Computed values

Pt3PdGeSi3 (Pm) by rev-vdW-DF2 => DOS within ~0.4 eV of E$_{F}$ 0.252 states/eV per atom
GeSi$_{14}$C (#156) by PBEsol => DOS within ~0.4 eV of E$_{F}$ 0.080 states/eV per atom
Co$_{3}$V$_{2}$Si$_{4}$ (#164) by WC => DOS within ~0.4 eV of E$_{F}$ 0.487 states/eV per atom
SnGe (F-43m), B substituting for Sn, 1 in 16 by PBEsol (remark: doubtful) => DOS within ~0.4 eV of E$_{F}$ 0.120 states/eV per atom
ZrCuSi$_{2}$ (#129), substitutional tantalum impurity at the zirconium site ($\mathrm{Ta_{Zr}}$), 25% Ta-doped by r2SCAN => DOS within ~0.4 eV of E$_{F}$ 0.241 states/eV per atom
Hf3ZrW2N6 (R3) by PBEsol => DOS within ~0.4 eV of E$_{F}$ 0.384 states/eV per atom
WTaS$_{4}$ (#187), substitutional phosphorus impurity at the sulfur site ($\mathrm{P_{S}}$) (next to 3 Ta), 1-in-16 replacement by vdW-DF-cx => DOS within ~0.4 eV of E$_{F}$ 0.349 states/eV per atom
RuIrSi$_{4}$ (#123), substitutional gold impurity at the ruthenium site ($\mathrm{Au_{Ru}}$), 1-in-4 replacement by r2SCAN => DOS within ~0.4 eV of E$_{F}$ 0.399 states/eV per atom
Ti$_{3}$SnS$_{8}$ (#164), neutral interstitial sulfur ($\mathrm{S_{i}}$), supercell of 36 atoms by LDA (remark: doubtful: the average over energy may be far from the value at the Fermi level itself, and can even change the other way) => DOS within ~0.4 eV of E$_{F}$ 0.181 states/eV per atom
C1b MnPtSb, neutral antimony antisite on the manganese site ($\mathrm{Sb_{Mn}}$), supercell of 24 atoms by r2SCAN (remark: doubtful) => DOS within ~0.4 eV of E$_{F}$ 0.302 states/eV per atom, degree of spin polarisation around E$_{F}$ 25.16 %
Ba$_{2}$RuTaO$_{6}$ (#225), substitutional molybdenum impurity at the tantalum site ($\mathrm{Mo_{Ta}}$), 1-in-4 replacement by PBEsol => DOS within ~0.4 eV of E$_{F}$ 0.283 states/eV per atom, degree of spin polarisation around E$_{F}$ -45.67 %, net magnetic moment of the simulation cell (spin only) 2.886 μB, largest on-site spin moment 0.697 μB
Pa$_{3}$Sb$_{4}$ (#220), neutral interstitial protactinium ($\mathrm{Pa_{i}}$), supercell of 28 atoms by r2SCAN => DOS within ~0.4 eV of E$_{F}$ 1.895 states/eV per atom